| compound | system | method | remark | result |
|---|---|---|---|---|
| interstitial H in amorphous In-Ga-Zn oxide (In:Ga:Zn = 2:1:1) | 171-atom sample no. 5, Fermi level at the conduction band minimum, against ½H2 | HSE06 hybrid DFT | a learned potential made the glass; not checked against measurements | E_form at the most stable site (q = -1, hydride only for q = -1) 0.75 eV |
| interstitial H in amorphous In2O3 (in cells of 150 atoms) | 150-atom sample no. 2, Fermi level at the conduction band minimum, against ½H2 | r2SCAN meta-GGA | a learned potential made the glass; not checked against measurements | formation energy E^f[X^q] of the lowest-energy site, q = +1 -1.94 eV; E_form at the most stable site (q = -1, hydride only for q = -1) 1.27 eV |
| interstitial H in amorphous In-Al-Zn oxide (In:Al:Zn = 3:1:2) | 154-atom sample no. 2, Fermi level at the conduction band minimum, against ½H2 | r2SCAN meta-GGA | a learned potential made the glass; not checked against measurements; includes a lasting rearrangement of the glass | most-stable-site formation energy (charge -1, OH plus two adjacent trapped electrons) -0.08 eV |
| a-In-Ga-Zn-O (In:Ga:Zn = 3:1:2) containing an H_i defect | realization no. 5 of the 168-atom cell, electron chemical potential at the CBM, atomic reference ½H2 | HISS | a learned potential made the glass; not checked against measurements | formation energy E^f[X^q] of the lowest-energy site, q = +1 -0.83 eV |
| vacant O site in amorphous Ga–Zn oxide (Ga:Zn = 1:1) | realization no. 5 of the 162-atom cell, electron chemical potential at the CBM, atomic reference ½O2 | DD-PBE0 | a learned potential made the glass; not checked against measurements | formation energy E^f[X^q] of the lowest-energy site, q = +2 4.44 eV |